Simulation summary

[DFT (r2SCAN)] Ni₃MgLa₂As₄ in P4̄m2, tetragonal: bulk modulus B_0 = 101 GPa